Computed values

With GW (G₀W₀@r²SCAN), we obtain for Cl substituting for O in SrLa2RuO6 [R-3] (1 in 24) (remark: doubtful) a calculated widest gap near the Fermi level of 1.233 eV and a calculated gap between filled and empty levels of 1.233 eV.